First-principles data

Ba2CdF6 (space group Immm)
functional: MS0
calculated E_g (direct): 5.316 eV

CaGeC (space group P4/nmm)
functional: MACE-MPA-0 (machine-learned potential)
lowest optical phonon frequency at Γ (imaginary shown as negative): 73.24 cm⁻¹